First-principles data

According to HSE06 on r2SCAN+rVV10 geometries, perovskite BaTiO3 with 4 Na for Ba and 4 Nb for Ti in 8 formula units (one quasi-random cell, stress-free) (remark: not checked against measurements) has an energy relative to 0.5 perovskite BaTiO3 + 0.5 perovskite NaNbO3 of 95.9 meV per formula unit.